compound & symmetry & case & theory & remark & result \\
\hline
the gas-phase dissociation TiCpMe2 → TiCpMe + CH3 & - & - & ωB97M-V//ωB97X-D3(BJ) & not checked against measurements & bond dissociation energy at 0 K 2.49 eV \\
wurtzite AlN with B on 4.17% of the cation sites & - & (0001) film at +2% biaxial strain, one quasi-random Al46B2N48 cell & DFT-LDA & the same calculation in r2SCAN+rVV10 missed its lab check & electromechanical coupling kt² 13.1 % \\
W & - & helium interstitial migration, path: the lowest for long-range travel & GGA-PBEsol & - & migration barrier 0.08 eV \\
amorphous SiO2 of ordinary density, built by bond switching & - & one Kr atom, at one cell's bottleneck, in a ring of 7 Si and 7 O atoms, centred 2.3 Å from the nearest atom of the undisturbed glass, closest contact Kr to O 2.68 Å & r2SCAN+rVV10 & the glass is a bond-switching model & length of the hop over the barrier 4.4 Å; largest net move of an atom of the glass in the hop over the barrier 0.5 Å; barrier of that single hop from its shallower side (at coarser settings) 0.71 eV; barrier of that single hop from its deeper side (at coarser settings) 0.88 eV \\
RbAu3Ga2 & Pnma & r2SCAN structure, axes b < c < a & r2SCAN + Boltzmann transport with a constant relaxation time & this method missed its lab check on Hall coefficients for a constant mean free path; so anisotropic that a polycrystal's value can lie far from the mean & ordinary weak-field Hall coefficient at 295 K (negative if electron-like) (field along a) -5.72 ×10⁻¹⁰ m³/C; ordinary weak-field Hall coefficient at 295 K (negative if electron-like) (field along b) 21.4 ×10⁻¹⁰ m³/C; ordinary weak-field Hall coefficient at 295 K (negative if electron-like) (field along c) 5.18 ×10⁻¹⁰ m³/C; ordinary weak-field Hall coefficient at 295 K (negative if electron-like) (averaged over directions) 6.94 ×10⁻¹⁰ m³/C \\
gas-phase reaction As(OMe)3 + H2O → As(OH)(OMe)2 + MeOH & - & - & transition-state theory on ωB97M(2)//PBE0-D3(BJ) & not checked against measurements; the barrier from the reactants' complex may be much higher & log10 of the rate per molecule in s⁻¹ under 100 Pa of the co-reactant (200 °C) -9.6; log10 of the rate per molecule in s⁻¹ under 100 Pa of the co-reactant (300 °C) -7.5; log10 of the rate per molecule in s⁻¹ under 100 Pa of the co-reactant (400 °C) -6.1 \\
aqueous oxidation of the Si-C bond of Si(OH)3-CH3 (a cluster model of a low-k organosilicate) by HO2⁻ & - & microsolvated by 3 additional H2O, c(etchant) = 1 mol/L, oxidation in multiple steps & ωB97M-V/C-PCM//B3LYP-D4 & this method missed its lab check; probably too high, as this functional overestimates saddles with a long O-O bond & Gibbs energy of the second transition state relative to the separated reactants (C-O forms, Si-C breaks, O-O breaks and H transfer, 25 °C) 111.5 kJ/mol \\
aqueous cleavage of the Ga-O bond of Ga(OH)2(H2O)-OZn(OH)(H2O)2 (a cluster model of an oxide of In, Ga, Zn or Sn, such as IGZO or ITO) by OH⁻ & - & microsolvated by 3 additional H2O, c(etchant) = 1 mol/L, bond hydrolysis & PBE0-D3(BJ)/SMD//B3LYP-D4 & this method missed its lab check; the change with temperature is unreliable; the metal has fewer neighbors than in many solids, so may react far more easily than its film; the metal may hold too few waters; ωB97M-V's barriers on metals are below measured ones; forms with a further bridge, which can be much lower, were left out & log10 of the Eyring rate per bond in s⁻¹ (80 °C, 1 mol/L of etchant) 6.6 \\
m-HfO$_{2}$ & - & magnesium interstitial defect, Δμ$_{i}$ = 0 for all elements, relative to the elemental phases & HSE & a lower state may be missing; not checked against measurements & formation energy with Fermi level in mid gap -0.09 eV; most stable charge with Fermi level in mid gap 2 e; formation energy with Fermi level at valence band top (charge +2) -5.77 eV; formation energy with Fermi level at valence band top (charge +1) -0.62 eV; formation energy with Fermi level at valence band top (charge 0) 4.55 eV \\
Hf_In-H complex near the a-HfO$_{2}$/a-In$_{2}$O$_{3}$ interface & - & depth in a-In$_{2}$O$_{3}$ = 3.0 Å, relative to interface 1 & r²SCAN & one site in one model; includes a wider rearrangement of the stack; not checked against measurements & binding energy (positive if bound) relative to a free H atom (charge +3 before and after) 3.91 eV; binding energy (positive if bound) relative to a free H atom (Fermi level at the VBM of amorphous In2O3) 4.78 eV \\
amorphous InGaZnO4 (cooled at 3 K/ps) & - & Zn atom (bonded to 4 O; 3.72 Å from the defect) at an O vacancy (charge 0; the missing O was bonded to 2 Ga and 2 Zn; nearest metals Ga at 1.5 Å, Zn at 1.8 Å, Zn at 1.9 Å, Ga at 2.4 Å and Zn at 3.5 Å) & LAK on r2SCAN geometries & such values missed their lab check; a learned potential made the glass & quadrupole coupling C_Q of ⁶⁷Zn 15.0 MHz \\
gaseous IrCp(CNMe)⁻ & - & doublet, anion of: (cyclopentadienyl)(methyl isocyanide)iridium & ωB97X-D3(BJ) & - & zero-point energy 3.536 eV \\